Crystal  Symmetry  Functional  Remark  Result  observed
Rb$_{2}$LiGe$_{3}$As  #198  DFT-HSE06  -  calculated direct band gap 2.16 eV; calculated band gap with SOC 2.07 eV; ρ$_{calc}$ 3.71 g/cm^3; formation energy with respect to competing phases 47 meV atom⁻¹  -
Na$_{4}$Zn$_{3}$S$_{5}$  #62  DFT-HSE06  -  calculated direct band gap 3.21 eV  -
AgCuZnSiTe$_{4}$  #7  DFT-HSE06  -  calculated direct band gap 1.74 eV; calculated band gap with SOC 1.52 eV; ρ$_{calc}$ 5.65 g/cm^3; formation energy with respect to competing phases -12 meV atom⁻¹  -
W$_{4}$Si$_{8}$O$_{27}$  #75  DFT-HSE06  -  calculated direct band gap 1.75 eV  -
Y10Th5H4O20F6  C2/m  DFT-HSE06  -  calculated direct band gap 5.56 eV; calculated band gap with SOC 5.28 eV; ρ$_{calc}$ 6.78 g/cm^3; formation energy with respect to competing phases 27 meV atom⁻¹  -
CaSn$_{3}$Te$_{4}$  #217  DFT-HSE06  -  calculated direct band gap 1.13 eV; calculated band gap with SOC 0.99 eV  -
Zr$_{4}$GeTa$_{2}$O$_{14}$  #15  DFT-HSE06  -  calculated direct band gap 3.54 eV  -
ordered Sn$_{0.7}$Ge$_{0.3}$O$_{2}$  #13  DFT-HSE06  -  calculated direct band gap 3.30 eV; calculated band gap with SOC 3.30 eV  -
BeAl$_{2}$SiN$_{4}$  #82  DFT-HSE06  -  calculated direct band gap 4.69 eV  -
ZrTaN3  Pnma  DFT-HSE06  -  calculated direct band gap 0.47 eV; calculated band gap with SOC 0.49 eV; ρ$_{calc}$ 9.84 g/cm^3; formation energy with respect to competing phases 57 meV atom⁻¹  -
GaNbO4  C2/m  DFT-HSE06  -  calculated direct band gap 5.53 eV; calculated band gap with SOC 5.22 eV; ρ$_{calc}$ 5.07 g/cm^3; formation energy with respect to competing phases -14 meV atom⁻¹  -
half-Heusler HfPtGe  F-43m  r2SCANh  -  calculated direct band gap 2.12 eV; calculated band gap with SOC 1.56 eV; ρ$_{calc}$ 12.90 g/cm^3; formation energy with respect to competing phases -278 meV atom⁻¹  -
Bi$_{3}$CuW$_{3}$TeO$_{16}$  #1  DFT-HSE06  -  calculated direct band gap 1.31 eV  -
NdAlO$_{3}$ perovskite  #167  DFT-HSE06  4f levels left out  calculated direct band gap 5.80 eV  -
Ni$_{11}$Fe$_{2}$O$_{14}$  #51  DFT-HSE06  -  calculated direct band gap 2.35 eV; ρ$_{calc}$ 6.38 g/cm^3; formation energy with respect to competing phases 21 meV atom⁻¹  -
Ba$_{2}$Sr$_{2}$O(O$_{2}$)$_{3}$  #51  DFT-HSE06  -  calculated direct band gap 4.49 eV  -
GeTaF9  R-3  DFT-HSE06  -  calculated direct band gap 7.13 eV  -
Li$_{2}$BeNb$_{2}$O$_{5}$  #160  DFT-HSE06  -  calculated direct band gap 2.59 eV; calculated band gap with SOC 2.53 eV  -
BaSb$_{2}$O$_{4}$  #5  r2SCANh  -  calculated direct band gap 2.88 eV; calculated band gap with SOC 2.88 eV; ρ$_{calc}$ 5.19 g/cm^3; formation energy with respect to competing phases 96 meV atom⁻¹  -
Ti$_{2}$SnO$_{6}$  #141  DFT-HSE06  -  calculated direct band gap 3.97 eV  -
corundum-type Rh$_{2}$O$_{3}$  -  DFT-r2SCAN  -  calculated direct band gap 1.20 eV  Rh2O3 (III, Pbca): band gap = 1.2 eV
ordered K$_{0.5}$Li$_{0.5}$Ge$_{2}$SiP$_{3}$  #6  DFT-HSE06  -  calculated direct band gap 2.03 eV; calculated band gap with SOC 2.03 eV  -
In2IBr  Amm2  r2SCAN+rVV10  -  calculated direct band gap 1.36 eV  -
H$_{6}$Si$_{2}$C$_{2}$O$_{3}$  #150  HSE06+D3  -  calculated direct band gap 6.70 eV; ρ$_{calc}$ 1.37 g/cm^3; formation energy with respect to competing phases 41 meV atom⁻¹  -